First-principles data

With HISS, we obtain for a neutral Ge vacancy (10-fold site) in LaGe5 [Immm] (24-atom cell) a density of states within about 0.4 eV of the Fermi level of 0.291 states/eV per atom.